Simulation summary

According to PBE0@PBE, the GaAlPSb (11-20) surface (R3m) (thickness t = 8.2 Å) has a computed lowest direct band-gap energy E_dir of 2.388 eV.
At the PBEsol+D3(BJ) level, a sheet of As2S3 (P21/c) (2 layers) shows a computed lowest direct band-gap energy E_dir of 1.884 eV. When bulk As2S3 (phase not stated) is measured, the smallest direct gap is 2.8 eV (single crystal, absorption).
According to r²SCAN, the ZB InP (110) surface (thickness t = 18.7 Å) has a computed lowest direct band-gap energy E_dir of 1.359 eV. In the lab, bulk InP (cubic (-43m), F-43m) shows a band gap of 1.35 eV.
According to PBE0@PBE, the thortveitite-type In2Ge2O7 (110) surface (C2/m) (thickness t = 5.2 Å) has a computed lowest direct band-gap energy E_dir of 4.241 eV. In experiments on bulk In2Ge2O7 (C2/m), the band gap is 4.43 eV.
At the PBE0+D3(BJ)-ATM level, the (110) surface of rutile TiO2 (P42/mnm) (6.5 Å film) shows a computed lowest direct band-gap energy E_dir of 4.793 eV. Measurements on bulk TiO2 (rutile, P42/mnm) find a smallest direct gap of 3.2 eV.
At the PBE level, loellingite FeAs2 shows a computed lowest direct band-gap energy E_dir of 0.502 eV.
According to HSE06@PBE, the (100) surface of RbO (Immm) (10.4 Å film) has a computed lowest direct band-gap energy E_dir of 2.442 eV.
According to HSE06, the (100) surface of Sr2HfSnO6 (I4/m) (11.3 Å film) has a computed lowest direct band-gap energy E_dir of 4.452 eV.
At the HSE06@PBE level, the (10-10) surface of wurtzite ZnO (P63mc) (8.4 Å film) shows a computed lowest direct band-gap energy E_dir of 2.690 eV. In experiments on bulk ZnO (P63mc), the band gap is 3.3 eV (298 K).
According to PW91, the ordered AlP0.5As0.5 (110) surface (Pmn21) (thickness t = 13.6 Å) has a computed lowest direct band-gap energy E_dir of 1.770 eV.
At the HSE06 level, an ultrathin sheet of Janus SnSSe (P3m1) (4 layers thick) shows a computed lowest direct band-gap energy E_dir of 1.636 eV.
At the HSE06 level, the alpha-PbO2 (100) surface (thickness t = 5.1 Å) shows a computed lowest direct band-gap energy E_dir of 1.672 eV.